DFT results

## C4H6N8O4 [Fdd2]
r²SCAN+rVV10 results
me* along b: 7.2 m0
me* along a: 9.4 m0
conduction-band effective mass along c: 13 m0

## La2GeRuO8 [C2]
DFT-r2SCAN results
me* along a: 1.3 m0
me* along b: 18 m0
effective electron mass along c*: 40 m0

## ordered W0.75Mo0.25TeSe [P3m1]
r²SCAN+rVV10 results
effective mass of electrons in the (001) plane: 0.47 m0

## CuC5NH5Cl3 [P-1]
r²SCAN+rVV10 results
electron effective mass at 2° from the c axis: 14 m0

## intermetallic Ca3Sn2 [P4_32_12]
DFT-r2SCAN results
effective mass of electrons in the (001) plane: 0.47 m0
conduction-band effective mass along c: 0.61 m0

## silver bismuth oxide (AgBi3O6) [P2/m]
DFT-r2SCAN results
me* along b: 1.2 m0
me* at 9° from a: 1.5 m0
electron effective mass at 9° from the normal to the ab plane: 6.1 m0

## actinium palladium iridium oxide (AcPdIrO6) [P-31c]
DFT-r2SCAN results
effective mass of electrons in the (001) plane: 9.3 m0
conduction-band effective mass along c: 33 m0

## nitrosyl fluoride [P2_12_12_1]
r²SCAN+rVV10 results
me* along a: 2.2 m0
me* along b: 5.7 m0

## tantalum dioxide bromide [Cmcm]
r²SCAN+rVV10 results
me* along a: 0.28 m0
conduction-band effective mass along c: 0.43 m0

## cesium rubidium cadmium chloride (CsRbCdCl4) [I4mm]
r²SCAN+rVV10 results
effective mass of electrons in the (001) plane: 0.42 m0
conduction-band effective mass along c: 0.90 m0

## francium magnesium antimonide (FrMgSb) [P4/nmm]
r²SCAN+rVV10 results
effective mass of electrons in the (001) plane: 0.25 m0
conduction-band effective mass along c: 1.1 m0

## Mg2NiNb2O8 [C2/c]
r²SCAN+U results
electron effective mass at 7° from the normal to the ab plane: 3.3 m0
me* at 7° from a: 6.4 m0
me* along b: 6.9 m0

## francium thallium fluoride (Fr2Tl3F5) [C2/m]
DFT-r2SCAN results
me* along b: 0.35 m0
electron effective mass me* at 20° to [101]: 0.84 m0
electron effective mass me* at 3° to [10−1]: 1.3 m0

## sodium thallium indium chloride (NaTlIn2Cl4) [P2/m]
r²SCAN+rVV10 results
electron effective mass me* at 5° to [10−1]: 0.43 m0
me* along b: 0.55 m0
electron effective mass me* at 4° to [101]: 0.61 m0

## sodium silver fluoride (NaAg5F6) [C2/m]
DFT-r2SCAN results
me* at 3° from a: 0.47 m0
electron effective mass at 3° from the normal to the ab plane: 0.50 m0
me* along b: 0.51 m0

## Li2AlB5O10 [P2_1/c]
DFT-r2SCAN results
conduction-band effective mass along c: 0.54 m0
electron effective mass perpendicular to the bc plane: 0.62 m0
me* along b: 0.74 m0

## strontium tin selenide (Sr2SnSe3) [C2/c]
r²SCAN+rVV10 results
me* along b: 0.087 m0
conduction-band effective mass along c: 1.7 m0
electron effective mass perpendicular to the bc plane: 4.7 m0

## cesium lanthanum indium chloride (CsLaIn2Cl6) [R3]
r²SCAN+rVV10 results
effective mass of electrons in the (001) plane: 15 m0
conduction-band effective mass along c: 26 m0

## calcium lanthanum silver fluoride (CaLaAgF6) [P3]
DFT-r2SCAN results
effective mass of electrons in the (001) plane: 0.74 m0
conduction-band effective mass along c: 0.78 m0

## Ra3TiS5 [I4/mcm]
r²SCAN+rVV10 results
effective mass of electrons in the (001) plane: 1.9 m0
conduction-band effective mass along c: 5.4 m0

## germanium(II) selenide [R3m]
DFT-r2SCAN results
effective mass of electrons in the (001) plane: 0.32 m0
conduction-band effective mass along c: 0.16 m0

## scandium niobium sulfide (ScNb3S6) [P6_322]
DFT-r2SCAN results
effective mass of electrons in the (001) plane: 1.2 m0
conduction-band effective mass along c: 0.67 m0

## rubidium strontium bismuth bromide (RbSrBiBr6) [P-31c]
r²SCAN+rVV10 results
effective mass of electrons in the (001) plane: 6.5 m0
conduction-band effective mass along c: 17 m0

## C22H28MgN2O10 [P-1]
r²SCAN+rVV10 results
conduction-band effective mass along c: 3.7 m0
effective electron mass at 20° to the b* axis: 38 m0

## C20H15N2OP [P-1]
r²SCAN+rVV10 results
electron effective mass at 2° from the c axis: 7.1 m0
me* at 19° from a: 44 m0

## barium titanium niobium oxide (BaTiNb2O8) [C2/m]
DFT-r2SCAN results
me* along b: 0.85 m0
me* along a: 1.7 m0
conduction-band effective mass along c: 12 m0

## aluminum chromium selenide (AlCrSe3) [Cmc2_1]
r²SCAN+rVV10 results
conduction-band effective mass along c: 0.62 m0
me* along b: 1.1 m0
me* along a: 1.3 m0

## PaHTe2 [R3m]
r²SCAN+rVV10 results
effective mass of electrons in the (001) plane: 2.6 m0

## MgSiAsP [Cc]
DFT-r2SCAN results
me* at 2° from a: 0.35 m0
me* along b: 0.35 m0
electron effective mass at 2° from the normal to the ab plane: 0.40 m0

## rubidium potassium silver bromide (RbKAgBr3) [P2_1/m]
r²SCAN+rVV10 results
me* along b: 0.43 m0
electron effective mass at 4° from the c axis: 0.68 m0
effective mass of electrons at an angle of 4° to the normal of the (100) plane: 0.93 m0

## yttrium manganese gallium oxide (YMnGaO5) [Pbam]
r²SCAN+U results
me* along b: 0.55 m0
me* along a: 0.81 m0
conduction-band effective mass along c: 1.0 m0

## manganese tantalum oxide (Mn4Ta2O9) [Cc]
r²SCAN+U results
effective mass of electrons at an angle of 22° to the normal of the (100) plane: 4.5 m0
me* along b: 4.7 m0
electron effective mass me* at 14° to [10−1]: 5.9 m0